{"compound": "tetragonal (P42/nmc) Hf0.5Zr0.5O2 with Ca on 6.25% of the cation sites and compensating vacancies on 3.12% of the O sites", "system": "clamped to the polar phase's (001) plane at +2% biaxial strain, in its own lowest orientation, one quasi-random Hf15Zr15Ca2O62 cell", "method": "r2SCAN+rVV10", "remark": "not checked against measurements; the tetragonal cell is distorted, and is tetragonal only on average", "mean optical permittivity": 4.73}
{"compound": "ZrO2 in the polar orthorhombic Pca2_1 structure with Mo replacing 12.5% of the cations and 6.25% of the cation sites left empty for charge compensation", "system": "σ = 0, single SQS configuration, Zr26Mo4O64", "method": "DFT-r2SCAN", "remark": "not checked against measurements", "mean optical permittivity": 5.13}
{"compound": "polar orthorhombic (Pca21) ZrO2 with 12.5% Ge on the cation sites, the dopants filling adjacent cation planes in turn, normal to the a axis", "system": "relaxed lattice, Zr28Ge4O64 simulation cell", "method": "r2SCAN+rVV10", "remark": "not checked against measurements", "mean optical permittivity": 4.98}
{"compound": "(Y, Ta)-codoped t-ZrO2 (P42/nmc) with dopants on 3.12% and 3.12% of cation sites, respectively", "system": "σ = 0, single SQS configuration, Zr30YTaO64", "method": "r2SCAN+rVV10", "remark": "not checked against measurements", "mean optical permittivity": 5.09}
{"compound": "tetragonal (P42/nmc) Hf0.5Zr0.5O2 with Sr on 6.25% of the cation sites and compensating vacancies on 3.12% of the O sites", "system": "clamped to the polar phase's (111) plane at -2% biaxial strain, in its own lowest orientation, one quasi-random Hf15Zr15Sr2O62 cell", "method": "DFT-r2SCAN", "remark": "not checked against measurements; the tetragonal cell is distorted, and is tetragonal only on average", "mean optical permittivity": 4.75}
{"compound": "polar orthorhombic (Pca21) Hf0.5Zr0.5O2 with Y on 3.12% of the cation sites and H on 1.56% of the anion sites", "system": "stress-free, one quasi-random Zr16Hf15YO63H cell", "method": "r2SCAN+rVV10", "remark": "not checked against measurements", "mean optical permittivity": 4.88}
{"compound": "P21/c monoclinic phase of ZrO2 with In dopants on 12.5% of cation sites and Ta co-dopants on 12.5%", "system": "σ = 0, single SQS configuration, Zr24In4Ta4O64", "method": "DFT-r2SCAN", "remark": "not checked against measurements", "mean optical permittivity": 4.87}
{"compound": "P42/nmc-phase Hf0.5Zr0.5O2 whose cation sites are 18.8% Sm and whose O sites are 4.69% vacant, the vacancies compensating the dopant", "system": "σ = 0, single SQS configuration, Hf13Zr13Sm6O61", "method": "DFT-PBEsol", "remark": "not checked against measurements; the tetragonal cell is distorted, and is tetragonal only on average; nearer to cubic than to tetragonal", "mean optical permittivity": 5.20}
{"compound": "monoclinic (P21/c) ZrO2 with N on 1.56% of the anion sites and F on 1.56% of the anion sites", "system": "relaxed lattice, Zr32O62NF simulation cell", "method": "DFT (LDA)", "remark": "not checked against measurements", "mean optical permittivity": 5.31}
{"compound": "Al,Ti-codoped polar orthorhombic (Pca2_1) HfO2 with Al on 12.5% and Ti on 6.25% of the cation sites and compensating vacancies on 3.12% of the O sites", "system": "σ = 0, single SQS configuration, Hf26Al4Ti2O62", "method": "DFT (LDA)", "remark": "not checked against measurements", "mean optical permittivity": 5.06}
{"compound": "polar orthorhombic (Pca21) Hf0.25Zr0.75O2 with Ca on 3.12% of the cation sites and compensating vacancies on 1.56% of the O sites", "system": "stress-free, one quasi-random Zr24Hf7CaO63 cell", "method": "DFT-r2SCAN", "remark": "not checked against measurements", "mean optical permittivity": 4.89}
{"compound": "P42/nmc Hf0.5Zr0.5O2 containing 3.12 cation% La, 3.12 cation% Y and compensating vacancies on 1.56% of O sites", "system": "σ = 0, single SQS configuration, Hf15Zr15LaYO63", "method": "DFT-PBEsol", "remark": "not checked against measurements; the tetragonal cell is distorted, and is tetragonal only on average; the cell is held, and may deform if free; the atoms moved further after the cell was relaxed, which leaves some stress", "mean optical permittivity": 5.28}